acid hydrolysis of the Ge–O bond in the GeO2 cluster model Ge(OH)3-OGe(OH)3 by aqueous H3O⁺, 1 further explicit water, etchant at 1 mol/L, associative path; ωB97M-V/C-PCM//B3LYP-D4 (remark: this method missed its lab check; with so few waters the barrier may be far off); Gibbs energy barrier at 25 °C (largest rise from the reactants or any minimum reached first) 49.1 kJ/mol; log10 of the Eyring rate per bond in s⁻¹ (25 °C, 1 mol/L of etchant) 4.2
the aqueous cleavage of the Si-H bond of SiH2(SiH3)-H (a cluster model of silicon) by acid hydrolysis with H3O⁺, 3 further explicit waters, etchant at 1 mol/L, direct path with no adduct; LC-ωPBE-D3(BJ)/SMD//B3LYP-D4 (remark: this method missed its lab check; probably too high, as the hydronium must stay beside the bond); Gibbs energy of the reactant complex relative to the separated reactants (25 °C) 31.3 kJ/mol; Gibbs energy of the transition state relative to the separated reactants (Si-O forms, Si-H breaks and 2 H transfers, 25 °C) 135.1 kJ/mol
alpha-Al2O3 (R-3c, no. 167), Mo_Al defect, net spin 2 μB at charge -1 and 1 μB at charge -2; HSE (remark: such values missed their lab check); relaxation energy (charge -1, from the geometry of charge -2) 1.21 eV; Huang Rhys factor (charge -1, from the geometry of charge -2) 19; effective phonon energy (charge -1, along the -1/-2 configuration coordinate) 54 meV; relaxation energy (charge -2, from the geometry of charge -1) 1.12 eV; Huang Rhys factor (charge -2, from the geometry of charge -1) 18; effective phonon energy (charge -2, along the -1/-2 configuration coordinate) 52 meV
monoclinic HfO2(001) film with Ti3AlC(001) top and bottom electrodes, N on O's site (1.7 Å into the monoclinic HfO2(001) from the electrode's outer plane; nearest its centre are N at 0.0 Å, Al at 1.9 Å and Hf at 2.0 Å) in a stack; PBEsol on r²SCAN geometries (remark: atoms' shifts narrowly missed their lab check; one small model of the interface; atoms move off their sites; the stack's own moments are left out); initial-state O 1s binding-energy shift caused by the defect (one atom 3.3 Å from the defect's centre, the lower in value of 2 sorts there) -0.10 eV; initial-state O 1s binding-energy shift caused by the defect (one atom 3.3 Å from the defect's centre, the higher in value of 2 sorts there) 0.03 eV; initial-state O 1s binding-energy shift caused by the defect (mean over 2 atoms 3.4 Å from the defect's centre) -0.15 eV; initial-state Ti 2p binding-energy shift caused by the defect (one atom 3.5 Å from the defect's centre) 0.11 eV; initial-state Al 2p binding-energy shift caused by the defect (one atom 3.6 Å from the defect's centre) -0.09 eV; initial-state O 1s binding-energy shift caused by the defect (one atom 3.6 Å from the defect's centre) 0.22 eV
H2O2* dissociation to 2 OH* on the Mo(110) surface covered with 2.7 CH2CHCH2 per nm², 1.12 nm² cell; RPBE//rev-vdW-DF2 (remark: no saddle, as the path falls straight to the products; a reactant or product has no intact minimum); energy of the proposed path's top above the separately adsorbed products 4.75 eV; energy of the proposed path's top relative to the gas-phase reactant -0.11 eV
ZB AsGa, C_As–Te_As, charge 0, atom: C with 4 Ga at 2.02 to 2.05 Å, part of the defect; HSE06 ΔSCF on r²SCAN geometries (remark: such values missed their lab check; one k-point can split like atoms by about 0.3 eV); core-level C 1s binding-energy shift (relative to C on As's site at charge -1) 0.28 eV
substitutional fluorine impurity (F_O) in an amorphous oxide of Ga and Zn in the atomic ratio 5:1, mean over sites; HSE06 (relaxed in HSE06) (remark: a learned potential made the glass; not checked against measurements); transition level below conduction band (+1/-1) -0.04 eV
decomposition of adsorbed Al(CH3CH(CH2)CH3)2(Me-amd) to adsorbed Al(CH3CH(CH2)CH3)(Me-amd) and CH3CH(CH2)CH3 on the (110) surface of RuAl terminated by aluminum and ruthenium, Me-amd: N,N'-dimethylacetamidinate; harmonic transition-state theory on RPBE//rev-vdW-DF2 (remark: the reactant is unbound in this method, so this means little); log10 of the forward rate constant in s⁻¹ (200 °C) 6.8; log10 of the forward rate constant in s⁻¹ (300 °C) 7.7; log10 of the forward rate constant in s⁻¹ (400 °C) 8.4
the gas-phase protolysis TaH3Cp2 + HBr → TaH2Cp2Br + H2; PW6B95-D3(BJ)//ωB97X-D3(BJ) (remark: the same calculation in ωB97M-V missed its lab check on activation energies); activation enthalpy at 298 K (from separated reactants, singlet path) 40.0 kJ/mol
wurtzite AlN, Zr_Al–v_N, charge -1, spin 1/2, about Cs symmetry, nucleus: Al with 4 N at 1.87 to 1.90 Å, 5.3 Å from the atom with the most spin, mean of 2 alike; PBEsol on HSE06 geometries (remark: the isotropic part lacks core polarization); isotropic ²⁷Al hyperfine coupling a 30.9 MHz; axial ²⁷Al hyperfine coupling b (A∥ = a + 2b) 1.88 MHz
near-interfacial O_i defect in the SiO2-on-4H-SiC(11-20) structure, 0.8 Å into the amorphous SiO2 from interface 1, bonded to 2 Si at charge 0, bonded to 2 Si at charge -2; r²SCAN (remark: one site in one model; includes a wider rearrangement of the stack; the defect moves or rebonds away from this site; not converged with the cell's size; its depth differs with its charge; the same calculation in HSE06 missed its lab check); transition level above valence band of 4H-SiC (0/-2) 1.60 eV
amorphous La2Si2O7, reaction Si-O + H2 → Si-H + H-O of one molecule with one Si-O bond, at one 1.64 Å bond picked for a low product, with the attacked Si bonded to 4 O, and the leaving O to 1 Si and 2 La at angles of 96° and 108° to the bond, at the transition state; r²SCAN+rVV10 (remark: a learned potential made the glass; other bonds change too; the highest of 3 saddles; a higher saddle may lie on the way); Bader charge of the attacked Si 3.20 e; Bader charge of the leaving O -1.45 e; Bader charge of the molecule's attacking H -0.53 e; Bader charge of the transferred H 0.46 e
bare, distorted (100) surface of cubic TaN, C atom (bonded to 2 H, C and Al) of intact adsorbed AlEt3, coverage 0.65 per nm²; r²SCAN ΔSCF on r²SCAN+rVV10 geometries (remark: not checked against measurements; the thin slab distorts; the surface is metastable, as it has a lower form; the slab is probably too thin, so it may be 0.4 eV off); initial-state part of the C 1s shift (relative to C bonded to 2 H, C and Al in gaseous AlEt3, after adding the adsorbate-free surface's work function) -0.02 eV
amorphous oxide of In and Zn in the atomic ratio 1:5, random O atom, defect-free; LAK with a full core hole on r²SCAN geometries (remark: such values missed their lab check; a learned potential made the glass); onset of the O K-edge absorption (where the cross-section reaches 0.25 Mb, with 1 eV broadening, calibrated to ZnO's measured peak, mean over the 20 sites where it's bonded to 1 In and 3 Zn) 531.75 eV; onset of the O K-edge absorption (where the cross-section reaches 0.25 Mb, with 1 eV broadening, calibrated to ZnO's measured peak, mean over the 16 sites where it's bonded to 4 Zn) 531.96 eV; centroid of the O K-edge absorption (over 528 to 548 eV, with 1 eV broadening, calibrated to ZnO's measured peak, mean over 48 sites) 538.53 eV; centroid of the O K-edge absorption (over 528 to 548 eV, with 1 eV broadening, calibrated to ZnO's measured peak, lowest of 48 sites) 538.06 eV; centroid of the O K-edge absorption (over 528 to 548 eV, with 1 eV broadening, calibrated to ZnO's measured peak, highest of 48 sites) 538.93 eV; scatter (1σ) of the centroid of the O K-edge absorption (over 48 sites) 0.20 eV
one carbon atom on suspended monolayer 1H-MoS2 with a single top-side sulfur vacancy; HSE06-D3(BJ) on r²SCAN+rVV10 geometries (remark: r2SCAN+rVV10 missed the one such barrier measured; bonds of the sheet break open; new bonds form within the sheet; a lower site may be missing; only between two bound sites, not for getting free; partly strain, at r2SCAN+rVV10's lattice constant); barrier to pass through the sheet from where it lands (from above) 4.21 eV; barrier to pass through the sheet from where it lands (from below) 0.55 eV
tetragonal SrTiO3(001) (clean, SrO-terminated), etch step SOCl2(g) → Cl (on 4 Sr) + SOCl (on 1 O and 3 Sr), with the surface's Ti-O, Sr-O, Sr-O and Sr-O parted (SOCl2 breaking its S-Cl bond), 1.21 nm² cell; r²SCAN+rVV10 (remark: not checked against measurements; a higher saddle may lie on the way; a lower path may exist; the path starts from an adduct; the saddle covers only a later part of the step; the saddle may be that of another motion); activation barrier (from the start of the path) 0.21 eV; transition-state energy (relative to the separated reactants) -3.97 eV; overall barrier (largest rise from any state to a later one) 0.21 eV